| Compound | Symmetry | Functional | Remark | Formation energy [eV per atom] |
|---|---|---|---|---|
| rhombohedral Ge$_3$Si$_4$C$_3$ | R3m, #160 | MS2 | doubtful: it includes the strain energy of another functional's geometry | 0.44 |
| tetragonal TiV$_5$Cr$_2$ | I4/mmm, #139 | RPA@r2SCAN | - | 0.05 |
| Nb3Ir2 | P4/mmm | DFT (PBEsol) | - | -0.39 |
| tetragonal Ti$_6$VCrMn$_8$ | I4/mmm, #139 | DFT-LDA | doubtful: it includes the strain energy of another functional's geometry | -0.29 |